- ScCu3In2O6 (010) (C2/m), 4.9-Å-thick slab: DFT-PBEsol calculated energy band gap 0.8 eV
- GeSiN2O (100) (P21), 4.8-Å-thick slab: r2SCAN+rVV10 (remark: doubtful: it includes the strain energy of another functional's geometry) surface energy γ 1.9 J m⁻²